At the RPBE-D3(0) on r2SCAN+rVV10 geometries level, one H2O molecule on free-standing graphene with a divacancy (remark: r2SCAN+rVV10 missed its lab check on the few such cases measured; bonds of the sheet break open; one such state, which may not be the lowest) shows an energy relative to the free gas (dissociated and chemisorbed) of -3.74 eV.
According to rev-vdW-DF2 on r2SCAN+rVV10 geometries, one HF molecule on free-standing monolayer h-BN with a divacancy (remark: r2SCAN+rVV10 missed its lab check on the few such cases measured; bonds of the sheet break open; one such state, which may not be the lowest) has an energy relative to the free gas (dissociated and chemisorbed) of -4.87 eV.
At the r2SCAN+rVV10 level, one Ne atom on free-standing monolayer h-BN with a ten-atom hole (two fused rings) whose 8 rim atoms each carry one H (the relaxed defect's two sides differ, and one is called the upper) (remark: r2SCAN+rVV10 missed its lab check on the few such cases measured) shows a ΔE (free gas → permeation TS) of 0.021 eV, an adsorption energy (in its physisorption well on the upper side, negative if bound) of -0.065 eV and a barrier to pass through the sheet from its physisorption well on the upper side of 0.087 eV.
According to rev-vdW-DF2 on r2SCAN+rVV10 geometries, one HF molecule on a defect-free, unsupported hexagonal SiO₂ bilayer membrane (remark: r2SCAN+rVV10 missed its lab check on the few such cases measured; partly strain, at r2SCAN+rVV10's lattice constant) has a ΔE (free gas → permeation TS) of 0.051 eV, an energy difference between the permeation transition state and the physisorbed state of 0.246 eV and a height of the highest peak of the crossing energy profile above the well within the opening of 0.35 eV.